ordered AgGaTe1.5S0.5 in C2
functional: r2SCAN+rVV10
phonon thermal conductivity κph in the direction where it is highest, from the Boltzmann equation with r2SCAN at 300 K: 0.84 W m-1 K-1